DFT results

formula, space group, system, method, result
RuIr3, Cmmm, -, r2SCAN, resistivity ρ at 300 K 5.9 μΩ cm
W2Pt, I4/mcm, -, MACE-MPA-0 (machine-learned potential), ΔHf 0.15 eV atom⁻¹
Heusler Co2MnGa, Fm-3m, "+4.5% uniaxial strain along [111], other dimensions held", PET-OMat-S (machine-learned potential), ΔE vs. the undeformed cell 22.80 meV/atom; uniaxial tensile stress (negative in compression) 12.90 GPa
VOCl2Br, C2/m, -, r²SCAN+D3(BJ), mean distance d_avg of the 2 nearest atoms from the V site 1.782 Å